DFT results

r²SCAN predicts that In₃Ni₂Sr₃ (Cmcm) has an E_f of -0.33 eV per atom.